Simulation summary

compound, system, theory, remark, result
wet chemical oxidation of the Si-Si bond of Si(OH)3-SiH(SiH3)2 (Si cluster model) with aqueous H2O2, "3 further explicit waters, etchant at 1 mol/L, multistep oxidation", LC-ωPBE-D3(BJ)/SMD//B3LYP-D4, this method missed its lab check; the change with temperature is unreliable, decadic logarithm of the Eyring–Polanyi rate per bond in s⁻¹ at 80 °C with etchant at 1 mol dm⁻³ -7.4
"acid-hydrolytic breaking of the Si-H bond of Si(SiH3)(OH)2-H by H3O⁺ in water, a cluster representing silicon", "3 further explicit waters, etchant at 1 mol/L, direct path with no adduct", ωB97M-V/C-PCM//B3LYP-D4, "this method missed its lab check; the change with temperature is unreliable; probably too high, as the hydronium must stay beside the bond", decadic logarithm of the Eyring–Polanyi rate per bond in s⁻¹ at 80 °C with etchant at 1 mol dm⁻³ -6.2; decadic logarithm of the Eyring–Polanyi rate per bond in s⁻¹ at 160 °C with etchant at 1 mol dm⁻³ -4.4
the aqueous cleavage of the Sc-N bond of ScF2(H2O)-NHSc(OH)2(H2O) (a cluster model of ScN) by H2O2 (keeping its O-O bond), "3 further explicit waters, etchant at 1 mol/L, a path on which the metal first binds the new group", r2SCAN-D4/SMD//B3LYP-D4, "this method missed its lab check; the change with temperature is unreliable; the metal has fewer neighbors than in many solids, so may react far more easily than its film; the metal may hold too few waters; ωB97M-V's barriers on metals are below measured ones; forms with a further bridge, which can be much lower, were left out", decadic logarithm of the Eyring–Polanyi rate per bond in s⁻¹ at 80 °C with etchant at 1 mol dm⁻³ 7.7
water attack on cluster-modeled SiGe (SiH2(GeH3)-GeH3) with Si-Ge bond rupture in aqueous solution, "2 further explicit waters, in pure water, direct path with no adduct", LC-ωPBE-D3(BJ)/SMD//B3LYP-D4, "this method missed its lab check; the change with temperature is unreliable; rough, as its top isn't a saddle; ωB97M-V's barriers for Ge and SiGe are far above those from measured etch rates", log10(k_Eyring/s⁻¹) per bond at 80 °C in pure water -10.1; log10(k_Eyring/s⁻¹) per bond at 160 °C in pure water -7.3
the aqueous cleavage of the Si-O bond of Si(CH2OH)(OH)2-OSiH3 (a cluster model of a low-k film or a silane's monolayer) by HF, "3 further explicit waters, etchant at 1 mol/L, associative path", LC-ωPBE-D3(BJ)/SMD//B3LYP-D4, this method missed its lab check; the change with temperature is unreliable, decadic logarithm of the Eyring–Polanyi rate per bond in s⁻¹ at 80 °C with etchant at 1 mol dm⁻³ 3.1
B–N bond cleavage in B(NH2)(OH)–NHB(NH2)2 (cluster model of BN) by aqueous HF, "3 further explicit waters, etchant at 1 mol/L, associative path", ωB97M-V/C-PCM//B3LYP-D4, "this method missed its lab check; the change with temperature is unreliable; probably overstates the barrier, as another protonated group would leave first", decadic logarithm of the Eyring–Polanyi rate per bond in s⁻¹ at 80 °C with etchant at 1 mol dm⁻³ 4.3
Si–H oxidation in SiH(SiH3)2–H (Si cluster model) by HOCl(aq), "3 further explicit waters, etchant at 1 mol/L, one-step oxidation", LC-ωPBE-D3(BJ)/SMD//B3LYP-D4, "this method missed its lab check; only the oxidant's O transfer was searched, and its Cl transfer may be much faster", decadic logarithm of the Eyring–Polanyi rate per bond in s⁻¹ at 25 °C with etchant at 1 mol dm⁻³ -15.6
"aqueous Al(OH)2(H2O)-OAl(OH)2(H2O) + HCl reaction (Al–O cleavage, Al2O3 cluster model)", "3 further explicit waters, etchant at 1 mol/L, its parts already together, a path on which the metal first binds the new group", ωB97M-V/C-PCM//B3LYP-D4, "this method missed its lab check; the change with temperature is unreliable; the vibrations don't confirm a saddle; the metal has fewer neighbors than in many solids, so may react far more easily than its film; the metal may hold too few waters; ωB97M-V's barriers on metals are below measured ones; forms with a further bridge, which can be much lower, were left out", "log10 k (Eyring, per bond, k in s⁻¹, 80 °C, 1 M preassociated etchant) 4.8"
P–O bond cleavage in PO(OH)2-OSi(OH)3 (a cluster model of phosphosilicate glass) by HF in aqueous solution, "3 further explicit waters, etchant at 1 mol/L, associative path", LC-ωPBE-D3(BJ)/SMD//B3LYP-D4, this method missed its lab check; the change with temperature is unreliable, decadic logarithm of the Eyring–Polanyi rate per bond in s⁻¹ at 80 °C with etchant at 1 mol dm⁻³ -5.6
reaction of Si(OH)F2-OH with HF and HCl in water that cleaves its Si-O bond, "3 further explicit waters, etchant at 1 mol/L, its parts already together, associative path", r2SCAN-D4/SMD//B3LYP-D4, this method missed its lab check; the change with temperature is unreliable, "log10 k (Eyring, per bond, k in s⁻¹, 80 °C, 1 M preassociated etchant) 5.9"
aqueous H2SO5 oxidation of Si(OH)2F-CH2SiH3 at its Si-C bond (cluster model of SiC or SiCO), "3 further explicit waters, etchant at 1 mol/L, its parts already together, multistep oxidation", PBE0-D3(BJ)/SMD//B3LYP-D4, this method missed its lab check; the change with temperature is unreliable, "log10 k (Eyring, per bond, k in s⁻¹, 80 °C, 1 M preassociated etchant) -6.3; log10 k (Eyring, per bond, k in s⁻¹, 130 °C, 1 M preassociated etchant) -5.3"
the aqueous cleavage of the Si-N bond of Si(NH2)2-NH in the ring Si(NH2)2NH(SiH2NH)3 (a cluster model of silicon nitride) by acid hydrolysis with H3O⁺, "3 further explicit waters, etchant at 1 mol/L, associative path", r2SCAN-D4/SMD//B3LYP-D4, "this method missed its lab check; the change with temperature is unreliable; probably overstates the barrier, as another protonated group would leave first; ωB97M-V's Si-N barriers are far below those from measured etch rates", decadic logarithm of the Eyring–Polanyi rate per bond in s⁻¹ at 80 °C with etchant at 1 mol dm⁻³ 3.3; decadic logarithm of the Eyring–Polanyi rate per bond in s⁻¹ at 160 °C with etchant at 1 mol dm⁻³ 5.0
the aqueous cleavage of the Si-O bond of SiF3-OSi(OH)3 (a cluster model of SiO2) by acetic acid, "3 further explicit waters, etchant at 1 mol/L, associative path", LC-ωPBE-D3(BJ)/SMD//B3LYP-D4, this method missed its lab check; the change with temperature is unreliable, decadic logarithm of the Eyring–Polanyi rate per bond in s⁻¹ at 80 °C with etchant at 1 mol dm⁻³ 3.7
the aqueous cleavage of the Si-N bond of Si(NHSiH3)2(NH2)-NH2 (a cluster model of silicon nitride) by H3PO4 with H3O⁺, "3 further explicit waters, etchant at 1 mol/L, its parts already together, associative path", r2SCAN-D4/SMD//B3LYP-D4, this method missed its lab check; the change with temperature is unreliable; ωB97M-V's Si-N barriers are far below those from measured etch rates, "log10 k (Eyring, per bond, k in s⁻¹, 80 °C, 1 M preassociated etchant) 9.1; log10 k (Eyring, per bond, k in s⁻¹, 160 °C, 1 M preassociated etchant) 10.0"
H3O⁺-mediated Si–N bond hydrolysis in SiF3–N(CH3)SiH3 (SiCN cluster model) in aqueous solution, "3 further explicit waters, etchant at 1 mol/L, associative path", PBE0-D3(BJ)/SMD//B3LYP-D4, this method missed its lab check; the change with temperature is unreliable; ωB97M-V's Si-N barriers are far below those from measured etch rates, decadic logarithm of the Eyring–Polanyi rate per bond in s⁻¹ at 80 °C with etchant at 1 mol dm⁻³ 2.3; decadic logarithm of the Eyring–Polanyi rate per bond in s⁻¹ at 160 °C with etchant at 1 mol dm⁻³ 2.3
the aqueous cleavage of the Si-Cl bond of Si(SiH3)3-Cl (a cluster model of silicon after a halogen's etch) by F⁻, "2 further explicit waters, etchant at 1 mol/L, associative path", r2SCAN-D4/SMD//B3LYP-D4, "this method missed its lab check; the change with temperature is unreliable; rough, as its top isn't a saddle", decadic logarithm of the Eyring–Polanyi rate per bond in s⁻¹ at 80 °C with etchant at 1 mol dm⁻³ 7.4